Computed values

Q: What does rVV10 give for germanium telluride (I4/mmm)?
A: The density of states within about 0.2 eV of the Fermi level is 0.163 states/eV per atom and the mean Fermi velocity is 7.624 10⁵ m/s.

Task: estimate the DFT (PBEsol) result for Pb₂SnZnTe₄ (P4/mmm).
Answer: density of states within about 0.2 eV of the Fermi level 0.232 states/eV per atom